Calculated properties

| formula | symmetry | theory | distance to the next valence band [eV] |
|---|---|---|---|
| tetragonal K₂RbOI | No. 123 | r2SCAN+rVV10 | 0.11 |
| 6H-cadmium diiodide | No. 164 | r2SCAN+rVV10 | 0.00 |
| monoclinic Y₂Ba₂Ge₄O₁₃ | No. 15 | r2SCAN | 0.00 |
| monoclinic PdBiO₃ | No. 11 | r2SCAN | 0.06 |
| rhombohedral ordered Mg₀.₅Hg₀.₅Se | No. 160 | r2SCAN+rVV10 | 0.00 |
| Cu4P3Se4 | P-1 | r2SCAN | 0.19 |
| La3YZr4O14 | R-3m | r2SCAN | 0.00 |
| tetragonal SrKRbCl₄ | No. 107 | r2SCAN+rVV10 | 0.00 |
| Na4Er3YSe8 | R-3m | r2SCAN+rVV10 | 0.00 |
| hexagonal ZnBa₃Sb₂O₉ | No. 194 | r2SCAN | 0.00 |
| orthorhombic Rb₆O₂BrCl | No. 65 | r2SCAN+rVV10 | 0.00 |
| double perovskite barium indium niobate | - | r2SCAN | 0.00 |
| AlC4N2H4Br3 | C2/c | r2SCAN+rVV10 | 0.00 |
| monoclinic UBa₂Li₂N₄ | No. 12 | r2SCAN | 0.33 |
| monoclinic Cu₂CaSrH₆ | No. 15 | r2SCAN | 0.16 |
| monoclinic In₅S₅Cl | No. 11 | r2SCAN | 0.23 |
| monoclinic C₂₃H₁₉N₃S₂ | No. 5 | r2SCAN+rVV10 | 0.06 |
| orthorhombic PdAg₂Br₄ | No. 64 | r2SCAN+rVV10 | 0.20 |
| tetragonal ordered Mg₀.₂₅Hg₀.₇₅Te | No. 121 | r2SCAN+rVV10 | 0.00 |
| monoclinic YErTl₂Se₄ | No. 10 | r2SCAN+rVV10 | 1.01 |
| CdTaO3F | P21/m | r2SCAN | 0.00 |
| tetragonal RhCuCaF₆ | No. 102 | r2SCAN | 0.00 |
| orthorhombic HfMgBa₂Se₅ | No. 36 | r2SCAN+rVV10 | 0.03 |
| cubic PaGaF₆ | No. 225 | r2SCAN | 2.56 |